Computed values

[ωB97M-V//ωB97X-D3(BJ)] gaseous PtCpMe3, name: (cyclopentadienyl)trimethylplatinum: C 2p share of the extra electron's orbital in the rearranged anion = 50 %, Pt 5d share of the extra electron's orbital in the rearranged anion = 38 %, C 2s share of the extra electron's orbital in the rearranged anion = 5 %, root-mean-square radius of the extra electron's orbital in the rearranged anion = 2.0 Å